Computed values

Crystal & Symmetry & Functional & Result \\
\hline
TiSnO$_4$ & No. 8 & DFT-r2SCAN & square root of the per-axis mean-square displacement (MSD) of Ti at 0 K 0.040 Å; square root of the per-axis mean-square displacement (MSD) of Sn at 0 K 0.030 Å; square root of the per-axis mean-square displacement (MSD) of O at 0 K 0.054 Å \\
YCuSe2 & P3m1 & DFT-r2SCAN & square root of the per-axis mean-square displacement (MSD) of Y at 0 K 0.041 Å; square root of the per-axis mean-square displacement (MSD) of Cu at 0 K 0.053 Å; square root of the per-axis mean-square displacement (MSD) of Se at 0 K 0.042 Å \\
Gd$_2$Si$_2$O$_7$ & No. 2 & DFT-r2SCAN & square root of the per-axis mean-square displacement (MSD) of Gd at 0 K 0.032 Å; square root of the per-axis mean-square displacement (MSD) of Si at 0 K 0.040 Å; square root of the per-axis mean-square displacement (MSD) of O at 0 K 0.057 Å \\
Sn$_5$Se$_7$ & No. 12 & r2SCAN+rVV10 & square root of the per-axis mean-square displacement (MSD) of Sn at 0 K 0.046 Å; square root of the per-axis mean-square displacement (MSD) of Se at 0 K 0.048 Å \\
Li2CdSiS4 & Pmn21 & DFT-r2SCAN & square root of the per-axis mean-square displacement (MSD) of Li at 0 K 0.092 Å; square root of the per-axis mean-square displacement (MSD) of Cd at 0 K 0.047 Å; square root of the per-axis mean-square displacement (MSD) of Si at 0 K 0.049 Å; square root of the per-axis mean-square displacement (MSD) of S at 0 K 0.055 Å \\
La$_3$VO$_5$(OH)$_3$ & No. 11 & r2SCAN+U & square root of the per-axis mean-square displacement (MSD) of La at 0 K 0.033 Å; square root of the per-axis mean-square displacement (MSD) of V at 0 K 0.038 Å; square root of the per-axis mean-square displacement (MSD) of O at 0 K 0.063 Å; square root of the per-axis mean-square displacement (MSD) of H at 0 K 0.156 Å \\
chalcopyrite MgSiP$_2$ & - & DFT-r2SCAN & square root of the per-axis mean-square displacement (MSD) of Mg at 0 K 0.060 Å; square root of the per-axis mean-square displacement (MSD) of Si at 0 K 0.048 Å; square root of the per-axis mean-square displacement (MSD) of P at 0 K 0.050 Å \\
Zr$_9$Ni$_2$P$_4$ & No. 127 & DFT-r2SCAN & square root of the per-axis mean-square displacement (MSD) of Zr at 0 K 0.036 Å; square root of the per-axis mean-square displacement (MSD) of Ni at 0 K 0.043 Å; square root of the per-axis mean-square displacement (MSD) of P at 0 K 0.045 Å \\
KPrTe$_2$ & No. 166 & r2SCAN+rVV10 & square root of the per-axis mean-square displacement (MSD) of K at 0 K 0.064 Å; square root of the per-axis mean-square displacement (MSD) of Pr at 0 K 0.039 Å; square root of the per-axis mean-square displacement (MSD) of Te at 0 K 0.041 Å \\
YOF & No. 61 & DFT-r2SCAN & square root of the per-axis mean-square displacement (MSD) of Y at 0 K 0.034 Å; square root of the per-axis mean-square displacement (MSD) of O at 0 K 0.054 Å; square root of the per-axis mean-square displacement (MSD) of F at 0 K 0.060 Å \\
TiTe$_3$O$_8$ & No. 206 & DFT-r2SCAN & square root of the per-axis mean-square displacement (MSD) of Ti at 0 K 0.040 Å; square root of the per-axis mean-square displacement (MSD) of Te at 0 K 0.035 Å; square root of the per-axis mean-square displacement (MSD) of O at 0 K 0.061 Å \\
Na$_2$HPO$_3$·5H$_2$O & No. 31 & r2SCAN+rVV10 & square root of the per-axis mean-square displacement (MSD) of Na at 0 K 0.072 Å; square root of the per-axis mean-square displacement (MSD) of H at 0 K 0.139 Å; square root of the per-axis mean-square displacement (MSD) of P at 0 K 0.051 Å; square root of the per-axis mean-square displacement (MSD) of O at 0 K 0.075 Å \\
TaMnFeGe & No. 216 & DFT-r2SCAN & square root of the per-axis mean-square displacement (MSD) of Ta at 0 K 0.026 Å; square root of the per-axis mean-square displacement (MSD) of Mn at 0 K 0.035 Å; square root of the per-axis mean-square displacement (MSD) of Fe at 0 K 0.036 Å; square root of the per-axis mean-square displacement (MSD) of Ge at 0 K 0.035 Å \\
marcasite-type OsP2 & Pnnm & DFT-r2SCAN & square root of the per-axis mean-square displacement (MSD) of Os at 0 K 0.024 Å; square root of the per-axis mean-square displacement (MSD) of P at 0 K 0.040 Å \\
YCu$_3$Co$_4$O$_{12}$ & No. 204 & r2SCAN+U & square root of the per-axis mean-square displacement (MSD) of Y at 0 K 0.034 Å; square root of the per-axis mean-square displacement (MSD) of Cu at 0 K 0.034 Å; square root of the per-axis mean-square displacement (MSD) of Co at 0 K 0.032 Å; square root of the per-axis mean-square displacement (MSD) of O at 0 K 0.050 Å \\
La3BiO7 & Cmcm & DFT-r2SCAN & square root of the per-axis mean-square displacement (MSD) of La at 0 K 0.034 Å; square root of the per-axis mean-square displacement (MSD) of Bi at 0 K 0.026 Å; square root of the per-axis mean-square displacement (MSD) of O at 0 K 0.063 Å \\